With HSE, we obtain for ZnVO3 (Cmcm) a calculated energy gap of 3.7 eV.
With HSE12s, we obtain for a N_O center in SrRuOsO6 (P312) (with 16.7% nitrogen) (remark: doubtful: the k-points may have missed a band edge, or a crossing of bands) a calculated widest DOS gap near the Fermi level EF of 1.251 eV and a calculated HOMO-LUMO gap of 1.251 eV.
With HISS, we obtain for Sc4PtZn2Ga (R-3m) a mean density of states in a window of roughly ±0.4 eV centred on EF of 0.356 states/eV per atom.
With mBEEF, we obtain for a Sb_As center (site 2 of 5) in BeAs2 (C2/c) (1 of 16 replaced) a ΔE_sub of 0.6 eV.